a free-standing (111) film of 5 cation layers cut from monoclinic (P21/c) HfO2, with 5 H2O taken up on each face per 49 Å² cell
functional: one-shot HSE06 on r2SCAN+rVV10 orbitals and geometries
remark: not checked against measurements; some molecules are loosely bound and turn easily; sensitive to the arrangement of H; the k-mesh can miss a band edge
mean electron affinity χ of the two faces, referenced to the bulk conduction band minimum: 0.34 eV